Computed values

Q: What does r2SCAN give for Fe7Co6Ni (space group #10) (biaxially strained by +1% in the (001) plane, cell otherwise fixed)?
A: The mean density of states in a window of roughly ±0.4 eV centred on EF is 0.516 states/eV per atom, the spin polarization near the Fermi level is -48.04 % and the largest atomic spin magnetic moment is 3.134 μ_B.

Task: estimate the revTPSS result for Mg10TlCd (space group C2).
Answer: mean density of states in a window of roughly ±0.4 eV centred on EF 0.378 states/eV per atom